RPBE//rev-vdW-DF2 gives the surface reaction SiCl$_3$CH$_3$_ads → SiCl$_2$CH$_3$_ads + Cl_ads on single-crystal Mo(110) (remark: not checked against measurements) a reaction energy (each species adsorbed separately) of -2.17 eV.
RPBE//rev-vdW-DF2 gives CCCHCCHCC* → CCHCCHCC* + C* on Ru(10$\bar{1}$5) (remark: not checked against measurements) a reaction energy (each species adsorbed separately) of 0.01 eV.